{"formula": "MnFeBr4", "case": "sheet, +4% uniaxial strain in its plane, at right angles to a shortest lattice vector", "xc": "DFT (PBE)", "remark": "doubtful: it includes the strain energy of another functional's geometry", "strain energy [meV/atom]": -2.657}
{"formula": "Ba2ZrTiO6", "sg": "Amm2", "case": "+1% biaxial strain in the (100) plane", "xc": "DFT (PBE)", "strain energy [meV/atom]": 1.752, "avg. in-plane stress (+ = tension) [GPa]": 1.910}
{"formula": "In5GaAl2N8", "sg": "Cm", "case": "-3.6% biaxial strain in the (001) plane", "xc": "GFN1-xTB (tight binding)", "strain energy [meV/atom]": 17.71, "avg. in-plane stress (+ = tension) [GPa]": -5.251}
{"formula": "Ba2SnTiO6", "sg": "Fm-3m", "case": "-3% uniaxial strain along [110], other dimensions held", "xc": "PET-MAD-S 1.6 (machine-learned potential)", "strain energy [meV/atom]": 12.57, "uniaxial normal stress (compression negative) [GPa]": -10.31}
{"formula": "GeSi2N4", "sg": "Cc", "case": "-1% biaxial strain in the (001) plane", "xc": "PET-OMAD-S (machine-learned potential)", "strain energy [meV/atom]": 3.195, "avg. in-plane stress (+ = tension) [GPa]": -5.134}
{"formula": "NaSrTa2O6", "sg": "Cmmm", "case": "+1% biaxial strain in the (001) plane", "xc": "PET-OMAD-S (machine-learned potential)", "remark": "doubtful", "strain energy [meV/atom]": 2.203, "avg. in-plane stress (+ = tension) [GPa]": 3.060}
{"formula": "ordered AlAs₀.₅Sb₀.₅", "sg": "P4̄m2", "case": "(001) in-plane biaxial strain of +1%", "xc": "DFT (PBE)", "strain energy [meV/atom]": 1.452, "avg. in-plane stress (+ = tension) [GPa]": 0.879}
{"formula": "HfS₄Sn", "sg": "Cmmm", "case": "(001) in-plane biaxial strain of -1.6%", "xc": "MACE-MPA-0 (machine-learned potential)", "strain energy [meV/atom]": 3.641, "avg. in-plane stress (+ = tension) [GPa]": -1.594}